{"formula": "monoclinic C15H17N3O4S", "sg": "P2_1", "xc": "r2SCAN+rVV10", "cell volume per atom [Å³/atom]": 9.2}
{"formula": "tetragonal PrNdZn2Sb2O2", "sg": "P4mm", "xc": "r2SCAN", "basal-plane hole effective mass [m0]": 0.25, "hole mass parallel to the c-axis [m0]": 2.1}
{"formula": "Mg2Rh2AgZn5", "sg": "P4/mbm", "xc": "r2SCAN", "Rh 4d orbital occupancy per atom": 9.0, "E_F-referenced center of mass of the occupied Rh 4d partial DOS [eV]": -2.43, "Ag 4d orbital occupancy per atom": 9.9, "E_F-referenced center of mass of the occupied Ag 4d partial DOS [eV]": -5.25, "Zn 3d orbital occupancy per atom": 10, "E_F-referenced center of mass of the occupied Zn 3d partial DOS [eV]": -7.57}
{"formula": "hexagonal Sc3RhPtGa3Ge", "sg": "P-6", "xc": "r2SCAN", "Ge quadrupolar coupling magnitude [MHz]": 44.0, "maximum germanium nuclear quadrupole resonance (NQR) frequency [MHz]": 7.34}
{"formula": "tetragonal La2CrC2", "sg": "P4_2/mnm", "xc": "r2SCAN", "DOS at E_F [per eV per atom]": 0.26}
{"formula": "monoclinic Sr2AgZnN", "sg": "P2_1/m", "xc": "r2SCAN", "unscreened Drude plasma frequency ħω_p [eV]": 2.68, "minimum Drude plasma frequency over polarization directions [eV]": 1.44, "lowest plasmon energy [eV]": 9.62, "solar absorptance of an opaque sample [%]": 53, "visible light transmittance of a 10 nm film [%]": 50, "width of the hyperbolic region [eV]": 0.25}
{"formula": "trigonal LaYAu2Ge2", "sg": "P3m1", "xc": "r2SCAN", "⟨V_Bader⟩(La) [Å³]": 22.3, "⟨V_Bader⟩(Y) [Å³]": 15.2, "⟨V_Bader⟩(Au) [Å³]": 26.3, "⟨V_Bader⟩(Ge) [Å³]": 22.1}
{"formula": "monoclinic Rb2TiI4Cl2", "sg": "C2/m", "xc": "r2SCAN+rVV10", "electron band mass [m0]": 2.70}
{"formula": "tetragonal Cs2TlCu2Cl7", "sg": "I4/mmm", "xc": "r2SCAN+rVV10", "E_f [eV/atom]": -1.40}
{"formula": "triclinic C14H11NO2S", "sg": "P-1", "xc": "r2SCAN+rVV10", "E_f [eV/atom]": -0.06}
{"formula": "Sc2Hf2N3", "sg": "C2/m", "xc": "r2SCAN", "elastic constant C11 [GPa]": 384, "elastic constant C12 [GPa]": 95.3, "elastic constant C13 [GPa]": 105, "elastic constant C22 [GPa]": 417, "elastic constant C23 [GPa]": 92.5, "elastic constant C33 [GPa]": 334}
{"formula": "Hf2NiAs", "sg": "P21/m", "xc": "r2SCAN", "perceptual lightness L*": 71, "a* coordinate in CIELAB color space": 3, "colour coordinate b*": 3, "chroma C*": 4}
{"formula": "triclinic C12H16N6O10", "sg": "P-1", "xc": "r2SCAN+rVV10 shifted to the HSE06 gap", "E_onset (direct absorption, α = 1/μm) [eV]": 4.52, "calculated blueshift of the absorption onset from the bandgap [eV]": 0.47, "E_onset (direct absorption, α = 10/μm) [eV]": 5.09, "direct optical absorption coefficient α at λ = 589 nm [per μm]": 0.00, "ideal solar cell efficiency for a 0.5 μm thick absorber with direct absorption only [%]": 0.0}
{"formula": "monoclinic La3CuAl", "sg": "C2/m", "xc": "r2SCAN", "Al quadrupolar coupling magnitude [MHz]": 4.18, "maximum aluminum nuclear quadrupole resonance (NQR) frequency [MHz]": 1.21}
{"formula": "CsHgScI6", "sg": "C2", "xc": "r2SCAN+rVV10", "Sc quadrupolar coupling magnitude [MHz]": 15.7, "maximum scandium nuclear quadrupole resonance (NQR) frequency [MHz]": 3.35}
{"formula": "tetragonal YBi2O4Te", "sg": "P4/mmm", "xc": "r2SCAN", "optical absorption per unit volume of a small spherical particle in water between 400 and 700 nm [μm²/μm³]": 4.1, "optical absorption per unit volume of a small spherical particle in water between 700 and 1350 nm [μm²/μm³]": 18}
{"formula": "tetragonal MgTi2NiIr2Al2", "sg": "P-4m2", "xc": "r2SCAN", "K_0 [GPa]": 181}
{"formula": "orthorhombic Sc2Ru2Al", "sg": "Immm", "xc": "r2SCAN", "modulus of elasticity in shear [GPa]": 34.8, "Young's modulus E [GPa]": 96.0, "Poisson coefficient": 0.38, "density [g/cc]": 6.04, "bulk modulus [GPa]": 129, "universal anisotropy": 1.5}
{"formula": "BaSrPuN3", "sg": "C2/c", "xc": "r2SCAN shifted to the HSE06 gap", "n(589 nm) nearly ⊥ ab": 2.54, "refractive index at 589 nm for light polarized at 8° to a": 2.63, "refractive index at 589 nm for light polarized along b": 2.77}
{"formula": "CaPt3B", "sg": "P-6m2", "xc": "r2SCAN", "elastic constant C11 [GPa]": 366, "elastic constant C12 [GPa]": 138, "elastic constant C13 [GPa]": 87.7, "elastic constant C33 [GPa]": 286, "elastic constant C44 [GPa]": 27.3}
{"formula": "γ-LiFeO2", "xc": "r2SCAN+U", "elastic constant C11 [GPa]": 293, "elastic constant C12 [GPa]": 129, "elastic constant C13 [GPa]": 93.2, "elastic constant C33 [GPa]": 144, "elastic constant C44 [GPa]": 108, "elastic constant C66 [GPa]": 127}
{"formula": "orthorhombic Zr3SiC", "sg": "Cmcm", "xc": "r2SCAN", "ε_1 at 633 nm": 5.3, "absorptive part ε_2 of the complex permittivity for 633 nm light": 15}
{"formula": "tetragonal La2ScPt7P3", "sg": "I-4m2", "xc": "r2SCAN", "K_0 [GPa]": 167}
{"formula": "Na5V3F12", "sg": "P-62m", "xc": "r2SCAN+U", "electric field gradient (EFG) V_zz at vanadium nuclei [×10²¹ V/m²]": 4.19, "V quadrupolar asymmetry parameter η_Q": 0.38, "V quadrupolar coupling magnitude [MHz]": 5.27, "maximum vanadium nuclear quadrupole resonance (NQR) frequency [MHz]": 1.11}